Computed values

HSE06 hybrid DFT run on anhydrite (CaSO4) [Cmcm] finished: calculated band gap = 8.09 eV
HSE06+D3 run on Bi3O2Cl5 [No. 2] finished: calculated band gap = 3.82 eV